| crystal | space group | case | functional | remark | result |
|---|---|---|---|---|---|
| L12 AgAu3 | Pm-3m | - | PW91 | - | mean density of states in a window of roughly ±0.4 eV centred on E_F 0.281 states/eV per atom; polycrystalline shear modulus in the Voigt-Reuss-Hill approximation 23.05 GPa; Hill-averaged Young's modulus 64.92 GPa; mixing enthalpy (reference states: Ag and Au, both in space group Fm-3m) -43.68 meV atom⁻¹ |
| orthorhombic ordered Hf0.5Ti0.5O2 | Pmn21 | - | MACE-MPA-0 (machine-learned potential) | - | cell volume per atom 19.2 Å³ per atom |
| rhombohedral ZrHf3Y4O14 | R-3m | - | PW91 | doubtful: it includes the strain energy of another functional's geometry | E_f -3.64 eV/atom |
| triclinic ordered In1.25Ga0.75O3 | P1 | - | HSE06@PBE | - | theoretical energy gap 2.57 eV |
| monoclinic NbLuO4 | P21 | - | GGA-PBE | - | θ_D^el 458.4 K |
| tetragonal Al2NiRu | P4/mmm | - | LDA (VWN) | - | mean density of states in a window of roughly ±0.2 eV centred on E_F 0.342 states/eV per atom; mean Fermi speed 5.405 10⁵ m/s |
| tetragonal ZnCuBaAs2 | I-4m2 | - | r2SCAN meta-GGA | - | mean density of states in a window of roughly ±0.4 eV centred on E_F 0.397 states/eV per atom |
| monoclinic Hf3CN2 | P2/m | hydrogen at the nitrogen position (site 1 of 3), 1 in 8 | rSCAN | - | mean density of states in a window of roughly ±0.4 eV centred on E_F 0.237 states/eV per atom |